Simulation summary

When OF2 [Pnma] (at 2 GPa) is calculated with r²SCAN+D3(BJ) (remark: doubtful), the longest O–neighbour distance in the first coordination sphere is 1.417 angstrom. We ran HSE12s on S [P2_1/c] and found that its calculated lowest direct bandgap is 3.627 eV. When InGaNSb [P3m1] (at 6 GPa) is calculated with optB88-vdW, the density of states within about 0.2 eV of the Fermi energy is 0.291 states/eV per atom. We ran rev-vdW-DF2 on TaV2S3Se3 [Cm] and found that its density of states within about 0.2 eV of the Fermi energy is 0.566 states/eV per atom, its near-E_F spin polarization is -23.09 % and its max. atomic spin moment m_s is 0.920 μB. We ran M06-HF on wolframite-type ScTaO4 (+2.4% uniaxial strain along [010]) and found that its calculated lowest direct bandgap is 12.72 eV. We ran PBEsol on AuCu3-type UPb3 and found that its magnetization M is 0.00 μB per atom. When TaMo3S8 [Imm2] (at 3 GPa) is calculated with GFN1-xTB (tight binding), the volume per atom is 16.3 Å^3/atom. We ran r2SCAN on NaAu3MnTe4 [P-43m] (on the lattice of NaAu3TiTe4) and found that its magnetization M is 0.37 μB per atom. We ran r2SCAN on MnAl [Pm-3m] (remark: doubtful: the cell is unstable against strain in DFT) and found that its bulk modulus B is 99 GPa. When LiF2H [R-3m] (+4.5% biaxial strain in the (11-20) plane) is calculated with LDA, the volume per atom is 8.5 Å^3/atom. We ran r2SCAN on PbTi2SnO6 [Amm2] (-1.5% uniaxial strain along [100], other dimensions held) (remark: doubtful) and found that its m_e* is 1.25 m0. When BaSrSbCl [R3m] is calculated with PBEsol, the second-order elastic constant C13 is 17.46 GPa, the second-order elastic constant C33 is 23.50 GPa, the second-order elastic constant C44 is 15.20 GPa, the Poisson's ratio (Hill) is 0.292, the longitudinal wave velocity of the polycrystalline aggregate is 2.949 km s⁻¹ and the transverse wave speed c_T in a polycrystalline solid is 1.599 km s⁻¹. We ran PBEsol on KNbS2 [P-6m2] and found that its second-order elastic constant C13 is 34.26 GPa, its second-order elastic constant C33 is 164.3 GPa, its second-order elastic constant C44 is 43.71 GPa, its Poisson's ratio (Hill) is 0.238, its longitudinal wave velocity of the polycrystalline aggregate is 5.856 km s⁻¹ and its transverse wave speed c_T in a polycrystalline solid is 3.433 km s⁻¹. We ran r2SCAN on γ-MgH2 (-0.8% uniaxial strain along [010]) and found that its m_e* is 0.53 m0. When Ti4CoPd [P4/mmm] is calculated with PBEsol, the formation energy per atom is -0.38 eV atom⁻¹. When Ba2Ag4Sn2SeS5Te2 [P1] is calculated with HLE16, the m_e* is 0.84 m0.